Computed values

## vacuum-separated ZrO2 (101) slab containing 8 cation planes and constructed from the non-centrosymmetric orthorhombic structure (space group Pca2_1), polarized along c, with Cl⁻ and H⁺ adsorbed on the positive and negative surfaces respectively, each at a coverage of 1 per 37 Å²
r²SCAN+rVV10 results
remark: not checked against measurements; sensitive to the arrangement of H; the k-mesh can miss a band edge
ionization energy I at the face with positive polarization charge: 7.21 eV
VBM depth below the vacuum level of the negative polar face: 6.06 eV
electron affinity χ of the positively poled surface: 3.17 eV
electron affinity of the negative polar surface: 2.03 eV
theoretical band gap (counting any surface states): 4.03 eV

## freestanding (100)-oriented nonpolar Pbcn HfO2 thin film with a thickness of 8 cation layers, Miller indices referred to a 4.9 × 5.7 × 5.2 Å cell, clean surface
HSE06 on r²SCAN+rVV10 geometries results
remark: this method missed its lab check; the k-mesh can miss a band edge
mean bulk-based ionization potential (IP) of the top and bottom surfaces: 8.88 eV

## free-standing α-Al2O3(11-20) slab (corundum, R-3c) with 6 cation layers, Miller indices referred to a 4.8 × 4.8 × 13.0 Å cell, 2 HCl adsorbed per 36 Å² surface cell on each side
one-shot HSE06 on r²SCAN+rVV10 orbitals and geometries results
remark: not checked against measurements; sensitive to the arrangement of H; the k-mesh can miss a band edge
average ionization potential of the two surfaces: 8.54 eV
χ (mean of both faces): 2.13 eV
theoretical band gap (counting any surface states): 6.40 eV

## vacuum-separated Hf0.5Zr0.5O2 (101) slab containing 8 cation planes and constructed from the non-centrosymmetric orthorhombic structure (space group Pca2_1), adsorbed OH⁻/H⁺ pairs at 2 per 37 Å² (anion on the positive face, cation on the negative), alternately stacked Hf and Zr planes, polar direction parallel to c
r²SCAN+rVV10 results
remark: not checked against measurements; it may have no barrier to the lower form; sensitive to the arrangement of H; only metastable; the k-mesh can miss a band edge
ionization energy I at the face with positive polarization charge: 5.81 eV
VBM depth below the vacuum level of the negative polar face: 5.25 eV
electron affinity χ of the positively poled surface: 2.07 eV
electron affinity of the negative polar surface: 1.51 eV
theoretical band gap (counting any surface states): 3.74 eV

## free-standing TiO2 in the rutile structure (P42/mnm, (110) slab, thickness = 4 cation layers), uncovered surfaces
r²SCAN+rVV10 results
remark: the same calculation in HSE06 missed its lab check; the k-mesh can miss a band edge
mean bulk-based ionization potential (IP) of the top and bottom surfaces: 7.47 eV

## free-standing (10-10) film of 2 cation layers cut from hexagonal (P-3m1) La2O3, Miller indices referred to a 3.9 × 3.9 × 6.1 Å cell, clean surface
one-shot HSE06 on r²SCAN+rVV10 orbitals and geometries results
remark: not checked against measurements; it may have no barrier to the lower form; only metastable; the k-mesh can miss a band edge
average ionization potential of the two surfaces: 6.05 eV
χ (mean of both faces): 1.86 eV
theoretical band gap (counting any surface states): 4.19 eV

## free-standing SnO2 in the rutile structure (P42/mnm, (100) slab, thickness = 4 cation layers), uncovered surfaces
one-shot HSE06 on r²SCAN+rVV10 orbitals and geometries results
remark: this method missed its lab check; the k-mesh can miss a band edge
mean bulk-based ionization potential (IP) of the top and bottom surfaces: 9.20 eV

## a free-standing (101) film of 6 cation layers cut from tetragonal (P42/nmc) Hf0.5Zr0.5O2, indexed on a 3.6 × 3.6 × 5.2 Å cell, Hf and Zr in alternate planes, bare, doped with 1 La for Hf and 1 interstitial H per 45 Å² cell, dopants in the middle layers
one-shot HSE06 on r²SCAN+rVV10 orbitals and geometries results
remark: not checked against measurements; the doped film is only metastable; the k-mesh can miss a band edge
E_vac − E_VBM at the surface with the higher E_vac: 7.88 eV
IE (lower-E_vac face): 7.51 eV
χ (face with higher E_vac): 2.56 eV
electron affinity E_ea of the termination with the lower vacuum energy: 2.19 eV
theoretical band gap (counting any surface states): 5.32 eV